DFT results

compound	case	theory	remark	oxygen-17 quadrupolar coupling C_Q [MHz]	quadrupolar asymmetry parameter ηQ
reduced-density amorphous InGaZnO₄ (ρ = 5.53 g cm⁻³)	O atom (bonded to 2 Ga and 1 Zn; 3.41 Å from the defect) at an O vacancy holding one H (charge -1; as H on metal; the missing O was bonded to 1 In, 2 Ga and 1 Zn; nearest metals Ga at 1.8 Å, In at 2.5 Å, Ga at 2.5 Å, Zn at 2.7 Å and Zn at 2.9 Å)	r²SCAN	such values missed their lab check; a learned potential made the glass; it may ionize in a larger cell; metals trap two of the electrons, and in HSE06 such forms are almost never as stable as charge +1; includes a lasting rearrangement of the glass	4.97	0.54